DFT results

columbite-type magnesium metavanadate, Oᵢ center; r2SCAN with HSE06 band edges (remark: further charges may be stable); emission FWHM at 300 K for electron capture in charge state +1 0.69 eV
Ga₂TiF₆ [P-3m1]; HSE06 hybrid DFT; theoretical single-layer band gap 3.33 eV
hexagonal rubidium magnesium trifluoride, Ba_Rb center, Wyckoff position 2b at (0, 0, 0.25); r2SCAN with HSE06 band edges (remark: further charges may be stable); FWHM at 300 K of the luminescence from hole capture by a centre of charge 0 0.75 eV
Zn2Ni3O8 [P63mc], (10-10) surface, ending in 2 O over Zn2NiO; r2SCAN+U; E_vac − EF 6.60 eV
Zn₃InGaO₆ [R3m], V_Ga center; r2SCAN with HSE06 band edges; no-phonon line energy for electron trapping by the defect in charge state -2 1.07 eV; lattice relaxation energy for electron capture by the -2 charge state 0.89 eV; mean phonon energy ħω for electron capture at q = -2 44 meV; lower bound on the Huang–Rhys factor S for electron capture in charge state -2 20.2; classical electron capture barrier for charge state -2 0.01 eV
monoclinic hafnium dioxide, (C_O + Sn_Hf) complex; r2SCAN meta-GGA; metastable (5+/4+) level relative to the valence band maximum 0.19 eV; metastable (4+/3+) level relative to the valence band maximum 1.91 eV; metastable (3+/2+) level relative to the valence band maximum 1.56 eV; metastable (2+/1+) level relative to the valence band maximum 1.99 eV; metastable (1+/0) level relative to the valence band maximum 2.21 eV; metastable (0/1−) level relative to the valence band maximum 2.04 eV
RuB2 [Pmmn], (001) surface, ending in Ru over 2 B; r2SCAN meta-GGA; half the trace of the surface stress tensor (tensile positive) 1.8 N/m
Cd₀.₃₆₄Zn₀.₆₃₆Se [P6₃mc], randomly mixed alloy; r2SCAN+rVV10; formation energy per atom -0.78 eV/atom
Mg2CoH5 [P4/nmm], (201) surface, ending in 2 H (out of CoH4) over half a plane of Mg2H2, CoH2 (out of CoH4) and 2 Mg; r2SCAN meta-GGA; surface energy per unit area 0.79 J/m²
rocksalt praseodymium(II) oxide(100) surface, PrO-terminated, with PrO beneath; r2SCAN meta-GGA; half the trace of the surface stress tensor (tensile positive) 2.3 N/m
CaSnO₃ (calcium tin oxide) [Pnma], oxygen diffusion via vacancies, ion charge: -2, path: the easiest; r2SCAN on a learned potential's paths; activation barrier for hopping 0.71 eV
In₄As₃Se [I-42m], dilute N_Se center; r2SCAN+rVV10 (remark: with a chemical potential of -1.31 eV for the replaced atom); heat of solution with respect to the pure elemental solute -0.63 eV